Simulation summary

Calculations on the neutral S vacancy (site 7 of 8) in Hg3Zn5S8 (Pm) (32-atom cell) with DSH yield a computed widest gap near the Fermi level of 2.522 eV and a computed gap between filled and empty levels of 2.522 eV.
Calculations on neutral O in an interstitial position in Ca2Ir2GaSi (P4mm) (24-atom cell) with r²SCAN yield a density of states within about 0.4 eV of the Fermi level of 0.370 states/eV per atom.
With HSE, we obtain for CuSO4 (cupric sulfate) (P-42c) a net magnetic moment of 0.17 μB per atom.
With HSE06@PBE, we obtain for the (11-20) surface of HgMgTe2 (R3m) (4.6 Å film) a computed band gap of 2.64 eV.
With HISS, we obtain for NaNi2In2 (P-1) a volume of 19.7 Å³ per atom.
Calculations on Sc replacing Ti in TiWCo4 (P-6m2) (1 in 6) with r²SCAN yield a density of states within about 0.4 eV of the Fermi level of 1.113 states/eV per atom, a spin polarisation near the Fermi level of -28.91 %, a net spin moment of the cell of 40.38 μB and a largest spin moment on one atom of 1.779 μB.
With r²SCAN, we obtain for Hf3Nb2Mo3C4 (P3m1) a density of states within about 0.4 eV of the Fermi level of 0.676 states/eV per atom.
Calculations on Hf2V3Pt (R-3m) with HSE yield a density of states within about 0.4 eV of the Fermi level of 0.576 states/eV per atom.
Calculations on the Mn2Co2SiGe(11-20) surface (P-6m2) (7.9 Å film) with GGA-PBEsol yield a net magnetic moment of 1.03 μB per atom.
Calculations on MoGe2 (molybdenum digermanide) (P6222) with r²SCAN yield a lattice constant a of 4.806 Å, a lattice constant c of 6.765 Å, a density of 8.882 g/cm³, a mean distance to the nearest neighbour of 2.647 Å and a shortest distance between two atoms of 2.647 Å. In the lab, MoGe2 (β, MoSi2 type, I4/mmm) shows a density of 8.91 g/cm³ (X-ray).
Calculations on Sn replacing Sb (site 3 of 3) in Ga6AlAsSb6 (Imm2) (1 in 12) with GGA-PBEsol yield a substitution energy of 0.68 eV.
With DFT-LDA, we obtain for the L12 NbRh3(111) surface (8.9 Å film) a work function of 5.26 eV.